Computed values

Task: estimate the GGA-PBEsol result for the (010) surface of GeSi2C2Sn in Cm (3.4 Å film).
Answer: ionization potential 5.05 eV